DFT results

Formula, Symmetry, Functional, Result, expt.
Mg2Fe3GeSi2N8, P1, DFT (r2SCAN), mass per unit volume 4.30 g/cm³; energy relative to competing phases 69 meV per atom; cohesive energy of the solid 5.00 eV atom⁻¹; N(EF) 0.43 per eV per atom, -
NaLiMo2O2Br2F8, P-1, rev-vdW-DF2, mass per unit volume 3.54 g/cm³; energy relative to competing phases 19 meV per atom, -
trigonal C2MoSc2Se, P-3m1, DFT (r2SCAN), mass per unit volume 5.84 g/cm³; energy relative to competing phases 70 meV per atom; N(EF) 0.23 per eV per atom, -
orthorhombic Ba6Hf5NO17Ta, Pmmm, DFT (r2SCAN), mass per unit volume 8.37 g/cm³; energy relative to competing phases 9 meV per atom; cohesive energy of the solid 6.98 eV atom⁻¹, -
MgSb2Se4, Pnma, DFT (r2SCAN), mass per unit volume 5.16 g/cm³; energy relative to competing phases 17 meV per atom; cohesive energy of the solid 3.03 eV atom⁻¹, -
CoSbSe, Pca21, DFT (r2SCAN), mass per unit volume 7.95 g/cm³; energy relative to competing phases 27 meV per atom; cohesive energy of the solid 3.54 eV atom⁻¹, "CoSbSe (marcasite type, Pnnm): density = 7.68 g/cm³ (298 K, X-ray density)"
rhombohedral F6FeRb, R-3, r2SCAN+U, mass per unit volume 3.58 g/cm³; energy relative to competing phases -70 meV per atom, -
GaVO4, R-3, r2SCAN+rVV10, mass per unit volume 4.14 g/cm³; cohesive energy of the solid 5.46 eV atom⁻¹, -
trigonal InSb7Sn4, P3m1, r2SCAN+rVV10, mass per unit volume 6.84 g/cm³; energy relative to competing phases 36 meV per atom; cohesive energy of the solid 3.01 eV atom⁻¹; N(EF) 0.31 per eV per atom, -
anatase hafnium oxide, -, DFT (r2SCAN), mass per unit volume 8.32 g/cm³; energy relative to competing phases 33 meV per atom; cohesive energy of the solid 7.78 eV atom⁻¹, "HfO2 (phase not stated): density = 10.108 g/cm³ (X-ray diffraction), cohesive energy = 7.98 eV per atom (atomization enthalpy at 298 K, from measured heats, thermochemical cycle)"
tetragonal Ag2CdGeO4, I-4, DFT (r2SCAN), mass per unit volume 6.93 g/cm³; energy relative to competing phases 72 meV per atom; cohesive energy of the solid 3.77 eV atom⁻¹; N(EF) 0.02 per eV per atom, -
triclinic BF4NO3S, P1, rev-vdW-DF2, mass per unit volume 1.98 g/cm³; energy relative to competing phases 90 meV per atom, -
rhombohedral Al6Cu3Sc2Zn8, R-3m, DFT-PBEsol, mass per unit volume 5.71 g/cm³; N(EF) 0.21 per eV per atom, -
trigonal AlN5Ti4, P3m1, DFT (r2SCAN), mass per unit volume 4.91 g/cm³; energy relative to competing phases 131 meV per atom; cohesive energy of the solid 6.38 eV atom⁻¹; N(EF) 0.34 per eV per atom, -
tetragonal AuGaTe2, I-42d, DFT (r2SCAN), mass per unit volume 7.20 g/cm³; energy relative to competing phases 29 meV per atom; cohesive energy of the solid 2.96 eV atom⁻¹, -
rhombohedral yttrium borate, R-3c, DFT (r2SCAN), mass per unit volume 4.13 g/cm³; energy relative to competing phases 32 meV per atom; cohesive energy of the solid 7.11 eV atom⁻¹, -
monoclinic molybdenum trifluoride, C2/m, r2SCAN+rVV10, mass per unit volume 4.92 g/cm³; cohesive energy of the solid 4.70 eV atom⁻¹, MoF3 (R-3c): density = 4.64 g/cm³
orthorhombic CuO2Pd, Pmna, r2SCAN+U, mass per unit volume 7.19 g/cm³; energy relative to competing phases 22 meV per atom, -
trigonal Al2La3O9Sc, P-3c1, DFT (r2SCAN), mass per unit volume 6.25 g/cm³; energy relative to competing phases 24 meV per atom; cohesive energy of the solid 6.90 eV atom⁻¹, -
cubic hafnium dodecaboride, Fm-3m, DFT (r2SCAN), mass per unit volume 5.11 g/cm³; energy relative to competing phases 52 meV per atom; cohesive energy of the solid 6.40 eV atom⁻¹; N(EF) 0.10 per eV per atom, -
hexagonal CuMgSn, P-6m2, r2SCAN+rVV10, mass per unit volume 6.07 g/cm³; energy relative to competing phases 104 meV per atom; cohesive energy of the solid 3.21 eV atom⁻¹; N(EF) 0.16 per eV per atom, -
cubic Al4Be16ReRh3, P-43m, DFT (r2SCAN), mass per unit volume 5.42 g/cm³; energy relative to competing phases 3 meV per atom; cohesive energy of the solid 4.62 eV atom⁻¹; N(EF) 0.24 per eV per atom, -
TiNb3O6, P6322, DFT (r2SCAN), mass per unit volume 6.08 g/cm³; energy relative to competing phases 65 meV per atom; cohesive energy of the solid 6.81 eV atom⁻¹, -
tetragonal O4PaSm, P4/mmm, hybrid DFT (HSE06), mass per unit volume 9.37 g/cm³; energy relative to competing phases 19 meV per atom, -